Calculated properties

Task: estimate the MS0 result for a 2D sheet of rhombohedral BiSbSeTe2 (space group R-3m, No. 166) (2 ML).
Answer: valence band maximum below the vacuum level 5.1 eV

Task: estimate the r²SCAN result for the (010) surface of Sr2CaP4 (space group Fdd2) (4.3 Å film).
Answer: valence band maximum below the vacuum level 3.2 eV